formula	system	theory	remark	In 1s binding energy shift without final-state effects, relative to the In average in the defect-free film [eV]	In 1s binding energy shift without final-state effects, relative to the same atom in the absence of the defect [eV]
amorphous InGaZnO4	In atom (bonded to 6 O; 3.26 Å from the defect) at interstitial H (charge -1; as a hydroxyl; nearest metals Ga at 2.3 Å, In at 2.8 Å, In at 2.9 Å, In at 3.2 Å and In at 3.3 Å)	r²SCAN	not checked against measurements; a learned potential made the glass; it may ionize in a larger cell; metals trap two of the electrons, and in HSE06 such forms are almost never as stable as charge +1; without the cell's charged background, about 0.2 eV higher per unit of positive charge; with the core hole its sign may differ	-0.09	0.03